First-principles data

[PBEsol on rescaled r2SCAN geometries] HfN (Fm-3m, No. 225), free-standing [110] nanowire (d = 1.05 nm), periodic Hf12N12 cell of 24 atoms, competing spin-unpolarized solution: relative energy per 24-atom cell (above its spin state with moments of up to 0.28 μB that sum to 0.65 μB) = 0.061 eV